* lutetium orthotantalate [P2₁/c, #14]: r2SCAN electrons per atom (filled shells, O 2p) 4.9, band centre from the valence band top (filled shells, O 2p) -2.20 eV